Simulation summary

formula & symmetry & system & theory & remark & result \\
\hline
Mg$_{17}$Zn$_9$RuO$_{27}$ & R3m & - & DFT-r2SCAN & - & ρ 4.98 g/cm3; decomposition energy ΔE$_d$ (compound minus competing phases) 62 meV per atom; cohesive energy (E$_{coh}$) 4.71 eV per atom \\
Cu2HgSnTeS3 & Cm & - & DFT-r2SCAN & - & V/N 23.4 Å^3/atom \\
Sr$_3$Sn$_4$Sb(110) & Cmc2$_1$ & - & r²SCAN+rVV10 & - & workfunction 3.38 eV \\
SnSb2Te3 & P3m1 & - & DFT-r2SCAN & - & net spin moment 0.00 μ_B/atom \\
ordered Cd$_{0.5}$Zn$_{0.5}$GeP$_2$ & I$\bar{4}$ & F$_\text{i}$ defect & the study of a defect (r²SCAN, against HSE06's band edges) & - & defect formation energy E$_f$ (E$_F$ at midgap, most favorable chemical potentials) 1.52 eV; interstitial formation energy at mid-gap (elemental reference) -1.91 eV \\
MgIn$_2$N$_2$ & R$\bar{3}$m & H$_\text{i}$ defect & a hydrogen-like model (on r²SCAN's band mass) & a hydrogen-like estimate & DD-RSH-CAM donor ionization energy 0.00 eV; min(E$_T$ − E$_V$, E$_C$ − E$_T$) for the deepest defect level in DD-RSH-CAM 0.00 eV \\
TiMnFe$_4$ & F$\bar{4}$3m & - & DFT-r2SCAN & - & ρ 7.02 g/cm3; decomposition energy ΔE$_d$ (compound minus competing phases) -8 meV per atom; cohesive energy (E$_{coh}$) 4.55 eV per atom; electronic density of states at the Fermi level N(E$_F$) 0.43 per eV per atom \\
WSi & P4/nmm & (110) surface & the study of adsorption in HSE06 (starting from r²SCAN's structures) & - & hybrid-DFT (HSE06) adsorption energy for *O -0.711 eV \\
GaZr3N2 & P63/mmc & - & DFT-r2SCAN & - & V/N 14.7 Å^3/atom \\
Gd$_3$FeO$_6$ & Cmc2$_1$ & - & r²SCAN+U & - & ρ 7.45 g/cm3; decomposition energy ΔE$_d$ (compound minus competing phases) 9 meV per atom \\
ScHf$_4$N$_5$ & R$\bar{3}$m & - & DFT-PBEsol & - & bulk modulus 268 GPa \\
AgGeSiP$_3$ & Cc & - & DFT-r2SCAN & - & ρ 4.15 g/cm3; decomposition energy ΔE$_d$ (compound minus competing phases) 24 meV per atom; cohesive energy (E$_{coh}$) 3.68 eV per atom \\